According to optPBE-vdW, the FeNaFr2Cl6 (1 1 0) surface [No. 225] (14.6 Å thick film) has an E_vac − E_CBM of 5.88 eV. According to GGA-PBEsol, a (100) thin film of InP (approximately 14 Å thick) has an E_vac − E_CBM of 4.24 eV.